DFT results

CsRbY2Cd2N4 (P222)
functional: r2SCANh
remark: doubtful: it includes the strain energy of another functional's geometry
ΔH_mix relative to RbYCdN2 (P222) and CsYCdN2 (P222): 4.949 meV/atom